First-principles data

crystal; symmetry; method; bulk modulus B0 [GPa]
Na2ScInCl6; R3; PET-OMat-S (machine-learned potential); 18
BaSrLi; I4mm; GGA-PBEsol; 11
Zn6ZrO8; Fm-3m; PBEsol+U+D3(BJ)-ATM; 157
YSAt; P21/m; PET-MAD-S 1.6 (machine-learned potential); 15
CaPdAl6; P4/mmm; SG4; 81
WPtCu; P4/nmm; MACE-MPA-0 (machine-learned potential); 198
Mg2ZnCd3S2Se4; P1; GGA-PBEsol; 55
YGaF6; R-3; GGA-PBEsol; 9